## Sn₆Nb₆Tb (10-11) surface (P6/mmm)
r2SCAN results
E_surf: 1.6 J m-2

## Mo₃Sr₂O₈ (11-20) surface (P6₃mc)
r²SCAN+U results
E_surf: 0.8 J m-2

## LuBiTe3 (R3m), temperature: 300
HSE06+D3 results
lattice thermal conductivity along the most conductive direction at room temperature from the Boltzmann transport equation with HSE06: 3.27 W/m-K
mean phonon thermal conductivity κph at room temperature for isotopically pure material (Boltzmann transport, HSE06): 2.79 W/m-K
relative contribution of four-phonon processes to the scattering of heat-carrying modes at room temperature, from the Boltzmann transport equation with HSE06: 6.8 %
thermal-conductivity-weighted median phonon mean free path at room temperature from HSE06 BTE calculations: 37.4 nm
aa component of the lattice thermal conductivity tensor at room temperature (phonon Boltzmann equation, DFT-HSE06): 3.27 W/m-K
lattice thermal conductivity along the b axis at room temperature from the Boltzmann transport equation with HSE06: 3.27 W/m-K

## Y₂BaO₄ (Pnma)
r2SCAN results
absolute Raman efficiency of the dominant line at wavenumbers greater than 50 cm⁻¹: 26.4 10⁻⁹ per cm and steradian
total Raman dS/dΩ (non-LO modes with ω > 50 cm⁻¹): 210.6 10⁻⁹ per cm and steradian
fraction of the total integrated Raman intensity in the strongest peak: 13 %
highest Γ-point phonon frequency without LO–TO splitting: 573 cm-1

## Cs2NaSbCl6 double perovskite (Fm-3m)
G₀W₀@r²SCAN results
one-shot GW band gap adopted for the impact-ionization rate calculation: 5.16 eV
onset of fast hole impact ionization (II) in one-shot GW: 8.5 eV
G_0W_0 lifetime τe at E − E_CBM = 15 eV: 1.47 fs

## VZrSi (P4/nmm)
r2SCAN results
density ρ: 5.77 g/cc
energy relative to the most stable decomposition products: -68 meV per atom
cohesion energy: 5.81 eV per atom
density of states at the Fermi level: 0.43 per eV per atom

## Ru₂Tm₃Ge₃ (Cmcm)
PBEsol results
bulk modulus K: 120 GPa

## Y₇HoO₁₂ (I2₁2₁2₁)
r2SCAN results
formation enthalpy: -3.9 eV per atom

## Sn₄TiHf₃O₁₂ (Pm)
r²SCANh results
calculated electronic band gap Eg with SOC included: 3.30 eV
density ρ: 7.48 g/cc
energy relative to the most stable decomposition products: 154 meV per atom

## Fe5B2 (C2/c), (42-1) surface
r²SCAN+rVV10 results
E_surf: 3.0 J m-2

## Lu₂BaO₄ (Cmcm)
Boltzmann equation in the hybrid HSE06 results
off-diagonal share of the lattice thermal conductivity at room temperature in an HSE06 BTE calculation: 5.03 %
lattice thermal conductivity anisotropy ratio κ_max/κ_min at room temperature (BTE, HSE06): 1.65
phonon thermal conductivity κph in the direction where it is lowest, from the Boltzmann equation with HSE06 at room temperature: 5.62 W/m-K
mean ratio of phonon linewidth to phonon frequency at room temperature from the Boltzmann equation with HSE06 force constants: 2.47 %
directionally averaged HSE06 κL at room temperature: 6.95 W/m-K

## KBa4O5 (Immm), wavelength: 633, thickness: 10
PBEsol, from the optical spectrum results
plasma frequency of the conduction electrons: 1.38 eV